First-principles data

We ran r2SCAN meta-GGA on La2Zn5Si3 (P4mm) and found that its average volume per atom is 19 Å^3/atom.